ceria (CeO$_{2}$) (Fm-3m, no. 225), carbon replacing cerium (CCe) by r2SCAN with HSE06 band edges (remark: such peaks were too low in GaN) → peak photon energy emitted if electron capture by the +1 charge state is radiative 1.94 eV
Pd$_{2}$Al (Pnma, no. 62), crystal structure from r2SCAN, cell edges b, a, c in order of increasing length by HSE06 → ⟨v$_{F}$⟩ 7.82 ×10⁵ m/s
bare amorphous InGaZnO$_{4}$ substrate, C atom (bonded to H, 2 C and Pt; one of 3 alike) of intact adsorbed Pt(MeCp)Me3, adsorbed at an areal density of 0.86/nm² by HSE06 ΔSCF on r2SCAN+rVV10 geometries (remark: not checked against measurements; one small patch, and a learned potential made the glass) → core-level C 1s binding-energy shift (relative to C bonded to H, 2 C and Pt in gaseous Pt(MeCp)Me3, 1.42, 1.43 and 2.33 Å from its heavy neighbours) 0.78 eV
polar orthorhombic HfO$_{2}$ (space group 29) with cation-site Ca at 6.25% and compensating O vacancies on 3.12% of the O sublattice, (001) epitaxial film, +2% biaxial strain, alloy modeled by one Hf$_{30}$Ca$_{2}$O$_{62}$ SQS by r2SCAN+rVV10 → mean net Bader charge of Ca 1.59 e, mean net Bader charge of Hf 2.73 e, mean net Bader charge of O -1.37 e
hafnon (HfSiO$_{4}$), silicon-site vacancy (VSi), most stable geometry for each charge state by HSE06 (remark: a doubtful state; not checked against measurements) → algebraically smallest eigenvalue of P$_{ij}$, the elastic dipole tensor, in the -4 charge state with E$_{F}$ at the valence-band edge (positive if the crystal expands) 6.2 eV, intermediate principal value of the elastic dipole tensor (positive = expansive) for charge state -4, Fermi level at the VBM 7.9 eV, maximum eigenvalue of the elastic dipole tensor P$_{ij}$ for q = -4 and E$_{F}$ = E$_{VBM}$ (positive = expansive) 22.4 eV
AlHI$_{2}$ on the mixed aluminum/cobalt-terminated CoAl (110) surface by detailed balance with unit sticking on rev-vdW-DF2 (remark: this method missed its lab check on binding energies; an adsorbate has partly split; some starts fell apart, so it may be short-lived) → log10(k$_{des}$/s⁻¹) at 200 °C -18.8, log10(k$_{des}$/s⁻¹) at 300 °C -12.5, log10(k$_{des}$/s⁻¹) at 400 °C -8.2
CH3C(CH)OH adsorbed on Rh(211) by rev-vdW-DF2 (remark: this method missed its lab check) → formation energy (gas-phase references: CH$_{4}$, H$_{2}$O, H$_{2}$) 2.07 eV
AuAl (P21/m), jump of one host Al atom into a neighboring Al vacancy, 3.43 Å jump with fractional vector 0, -1, 0, from the 2e Al site whose nearest neighbor is Au at 2.61 Å to an equivalent one, cell with β = 92° by PBEsol + a wind-force scattering model (remark: the same calculation in r2SCAN missed its lab check; the jump passes through an intermediate minimum) → electron-wind coefficient K = Z*$_{wind}$ ρ for current along the jump (negative for a push along the electron flow) -78 μΩ·cm
gas-phase reaction ZnH(OSiMe3) → Zn + SiMe3(OH) by ωB97M(2)//PBE0-D3(BJ) (remark: not checked against measurements) → enthalpy of reaction at 298 K 56.6 kJ mol⁻¹
clean (10-10) surface of ruthenium, reaction aniline → C6H6N* + H* (by C-H scission), lateral cell area: 0.92 nm² by optB88-vdW//r2SCAN+rVV10 (remark: not checked against measurements; its electronic state is in doubt; r2SCAN+rVV10's magnetism here may be an artefact) → adsorbed-product state energy with respect to the isolated reactants -2.94 eV
reaction HMe-amd* → Me-amd* + H* on Si-terminated IrSi(011) (axes b < a < c), HMe-amd: N,N'-dimethylacetamidine, Me-amd: N,N'-dimethylacetamidinate by RPBE//rev-vdW-DF2 → E$_{a}$ from the adsorbed reactant 0.84 eV, energy of the activated complex relative to the reactant in the gas phase -0.32 eV
SiClCH3* dissociation to CH3* and SiCl* on the Si termination of ZrSi2(021) (c < a < b setting) by optB88-vdW//rev-vdW-DF2 (remark: not checked against measurements) → Δ$_{r}$E for separately adsorbed species -0.45 eV
the reaction Ta((CH3)3CN)(N(CH3)2)3(NH2)* → Ta((CH3)3CN)(HN(CH3)2)(N(CH3)2)2(NH)* on N-terminated ε-TaN(10-11) by harmonic transition-state theory on RPBE//rev-vdW-DF2 → 200 °C forward rate constant, log10(k/s⁻¹) -1.0, 300 °C forward rate constant, log10(k/s⁻¹) 1.3, 400 °C forward rate constant, log10(k/s⁻¹) 3.0, log10 of the reverse rate constant in s⁻¹ at 300 °C 1.0
cleavage of the Sc–O bond by aqueous HF$_{2}$⁻ in the Sc(OH)F(H$_{2}$O)-OSc(OH)$_{2}$(H$_{2}$O) cluster model of Sc$_{2}$O$_{3}$, pathway with the entering group first bound to the metal, at 1 M etchant with 3 more explicit waters by ωB97M-V/SMD//B3LYP-D4 (remark: this method missed its lab check; the metal has fewer neighbors than in many solids, so may react far more easily than its film; the metal may hold too few waters; ωB97M-V's barriers on metals are below measured ones; forms with a further bridge, which can be much lower, were left out) → gas-phase electronic component of the free-energy barrier at 25 °C -42.0 kJ mol⁻¹, continuum solvation term of the activation Gibbs energy ΔG‡ at 25 °C 96.0 kJ mol⁻¹, contribution of the zero-point energy change to the free energy of activation at 25 °C -1.4 kJ mol⁻¹, thermal enthalpy component of the free energy barrier at 25 °C -3.3 kJ mol⁻¹, -TΔS term in the Gibbs free energy barrier at 25 °C 6.5 kJ mol⁻¹
α-cristobalite SiO2(101) with 4.9 single silanols per nm², C atom (in C5H14InO; bonded to 3 H and C; one of 2 alike) of reacted InMe2(OiPr) (turned into C5H14InO (with H from the slab, on O)), coverage 0.61 per nm² by PBEsol ΔSCF on r2SCAN+rVV10 geometries (remark: not checked against measurements; other products may be lower) → core-level C 1s binding-energy shift (relative to C bonded to 3 H and C in gaseous InMe2(OiPr)) 0.72 eV
gas-phase dissociation Si(CH2SiMe3)F3⁺ → SiF3 + CH2SiMe3⁺ (rearranged) by ωB97M-V//ωB97X-D3(BJ) (remark: not checked against measurements) → 0 K dissociation energy 1.21 eV
a-InGaO (In:Ga = 3:1), O atom (neighbours Ga at 1.86 Å (which has 5 O), In at 2.07 Å (5 O), In at 2.17 Å (6 O)), melt-quench model no. 4, without defects, 1 eV smearing, energy calibration from the experimental ZnO peak position by LAK with a full core hole on r2SCAN geometries (remark: not checked against measurements; a learned potential made the glass) → O K-edge σ$_{abs}$ at peak 1 of 4 0.86 Mb, maximum cross-section σ$_{max}$ of O K-edge absorption peak 2 of 4 0.91 Mb, O K-edge NEXAFS cross section at the 3rd of 4 maxima 0.68 Mb, σ$_{peak}$ (O K-edge, peak 4 of 4) 0.56 Mb
bare Ru(0001) surface versus an amorphous Si$_{3}$N$_{4}$ surface with 4.3 NH$_{2}$ per nm² and 4.3 NH per nm², initial uptake of tricarbonyl(2,3-dimethylbutadiene)ruthenium after the inhibitor trimethoxy(propyl)silane (100 Pa; a full layer wherever it stays), under 10 Pa of precursor by transition-state theory on optB88-vdW//r2SCAN+rVV10 (no better than guessing on published processes) (remark: r2SCAN+rVV10 missed its lab check on sticking probabilities; first steps on ideal surfaces, not a film's selectivity; one patch of a glass that a learned potential made; the slab has a lower form; this approach missed its lab check on selectivity; uptake on Ru(0001) may be too high) → log10 of the uptake rate ratio of Ru(0001) to Si$_{3}$N$_{4}$ at 150 °C -3.7, log10 of the uptake rate ratio of Ru(0001) to Si$_{3}$N$_{4}$ at 250 °C -3.5, log10 of the uptake rate ratio of Ru(0001) to Si$_{3}$N$_{4}$ at 350 °C -3.3
diamond cubic Si, cobalt–indium complex (Co$_\text{i}$–In$_\text{Si}$), most stable geometry for each charge state by HSE06 → lowest eigenvalue of the elastic dipole tensor in charge state 0 (positive for lattice expansion) 7.8 eV, P$_{2}$ (q = 0), elastic dipole tensor eigenvalue with P$_{1}$ ≤ P$_{2}$ ≤ P$_{3}$ (positive for expansion) 7.8 eV, P$_{1}$ in the 0 charge state (elastic dipole principal values ordered P$_{1}$ ≥ P$_{2}$ ≥ P$_{3}$, positive for dilatation of the crystal) 11.4 eV
entrance-channel complex of the gas-phase MoO$_{2}$F$_{2}$ + H$_{2}$O → MoO(OH)$_{2}$F$_{2}$ addition, total electron spin 0 by ωB97X-D3(BJ) → S − S(separated reactants) at 298 K and 1 bar -131.7 J/(mol K), net charge of the first reactant fragment from Hirshfeld population analysis -0.17 e
amorphous Si$_{44}$O$_{66}$ (SiOₓ, x = 1.5), reaction Si-Si + NH3 → Si-NH2 + H-Si of one molecule with one Si-Si bond, at one 2.33 Å bond picked as typical, with the attacked Si bonded to 3 O and 1 Si, and the leaving Si to 1 O and 3 Si at angles of 104°, 108° and 114° to the bond, in the product by r2SCAN+rVV10 (remark: the glass is a bond-switching model) → d(Si_attacked–Si_leaving) 4.08 Å, distance between the attacked Si and the N of the molecule 1.71 Å, distance between the N of the molecule and the transferred H 4.54 Å, interatomic distance between the departing Si and the migrating H 1.51 Å
perovskite modification of BaTiO$_{3}$, R3m structure, constrained to the SrRuO$_{3}$ lattice in the (111) film plane by GGA-PBEsol (remark: not checked against measurements) → calculated band-gap energy 2.12 eV
gas-phase dissociation HfCl2(NMe2)2 → HfCl(NMe2)2 + Cl by r2SCAN-D4//ωB97X-D3(BJ) (remark: not checked against measurements) → bond dissociation energy at 0 K 5.46 eV
reaction of Si(NH$_{2}$)$_{2}$(OH)-NH$_{2}$ (SiN cluster model) with liquid water to break the Si-N bond, 3 additional explicit water molecules, pure water, associative mechanism by LC-ωPBE-D3(BJ)/SMD//B3LYP-D4 (remark: this method missed its lab check) → free energy of the pre-reaction complex with respect to the isolated reactants at 25 °C 8.7 kJ mol⁻¹, first transition-state Gibbs energy referenced to infinitely separated reactants (silicon–oxygen bond formation and 2 hydrogen transfers, 25 °C) 52.0 kJ mol⁻¹, G(adduct intermediate) − G(separated reactants) at 25 °C -10.3 kJ mol⁻¹, free energy of the second transition state (Si–N bond breaking) relative to the isolated reactants at 25 °C 0.5 kJ mol⁻¹, Gibbs free energy change from the separated reactants to the product complex at 25 °C -66.3 kJ mol⁻¹
butanal adsorbed on bare Mo(110), adsorbed without dissociation, 0.89/nm² by r2SCAN+rVV10 → shortest C(adsorbate)-Mo(surface) bond length 2.25 Å, shortest O(adsorbate)-Mo(surface) bond length 2.08 Å, shortest H(adsorbate)-Mo(surface) bond length 2.04 Å, maximum adsorption-induced C–O bond length change 0.221 Å, maximum adsorption-induced C–H bond length change 0.058 Å, largest Δd(C-C) on adsorption 0.011 Å
aqueous complex formation ([Cu(H$_{2}$O)$_{6}$]^2+ + S$_{2}$O$_{3}$^2- = [Cu(S$_{2}$O$_{3}$)(H$_{2}$O)$_{3}$] + 3 H$_{2}$O), ligand, in any protonation state: thiosulfate by LC-ωPBE-D3(BJ)/SMD//B3LYP-D4 with no outer waters (remark: the same calculation in ωB97M-V/SMD missed its lab check; the method's mean absolute error on like measurements is 8.8 log units) → base-10 logarithm of the binding constant K at 25 °C 21.4
bare RuAl(110), C atom (bonded to 3 H and C; one of 3 alike) of intact adsorbed (2,4-dimethylpentadienyl)(ethylcyclopentadienyl)ruthenium, coverage 1.00 per nm² by PBEsol ΔSCF on r2SCAN+rVV10 geometries (remark: not checked against measurements; partly dissociated, with a bond stretched by over 18%) → core-level C 1s binding-energy shift (relative to C bonded to 3 H and C in gaseous Ru(EtCp)(dmpd), 1.51 Å from its heavy neighbour, after adding the adsorbate-free surface's work function) -0.55 eV
amorphous phase of In-Ga-Zn-O with 3:1:2 cation stoichiometry, O atom (bonded to 3 In at 2.01 to 2.09 Å), quenched structure 4, no defects by HSE06 on r2SCAN geometries (remark: such values missed their lab check; a learned potential made the glass) → ¹⁷O quadrupolar coupling constant C_Q 5.81 MHz
one Zn atom on free-standing pristine monolayer h-BN, where it lands by r2SCAN+rVV10 → net Bader charge of Zn 0.02 e, Hirshfeld magnetic moment of Zn 0.00 Bohr magnetons, total spin magnetic moment 0 Bohr magnetons, distance of closest approach between Zn and B atoms 3.53 Å, distance of closest approach between Zn and N atoms 3.54 Å
hydroxylated m-ZrO$_{2}$(-111), OH_br density = 4.5 nm⁻² (br = bridging), reaction O-H* + MoO2Cl2 → O-MoO2Cl* + HCl (first ligand exchange), 1.33 nm² slab cell by ωB97M-V//r2SCAN+rVV10 (remark: not checked against measurements) → pre-reaction adsorption energy, negative when bound -2.72 eV, energy change on going from the separated reactants to the separated products -1.94 eV, reaction energy ΔE, separated reactants → adsorbed products (before desorption) -2.28 eV, desorption energy of the gas-phase product 0.34 eV
oxygen vacancy in amorphous mixed Ga–Zn oxide, metal ratio Ga:Zn = 2:1, 168-atom supercell, sample 8, E$_{F}$ at the CBM, referenced to ½O$_{2}$ by r²SCAN (remark: a learned potential made the glass; not checked against measurements) → formation energy of the energetically most favourable site, charge 0 2.71 eV
V_O–2Cl complex near the interface of a-Al$_{2}$O$_{3}$ on a-InGaZnO$_{4}$, in the amorphous Al$_{2}$O$_{3}$, 0.6 Å away from interface 1 by HISS (remark: one site in one model; a metastable level in HSE06; the glass itself may hold the carrier; the same calculation in HSE06 missed its lab check) → thermodynamic charge-state transition energy (+1/0) measured from the valence band top of amorphous InGaZnO$_{4}$ 0.99 eV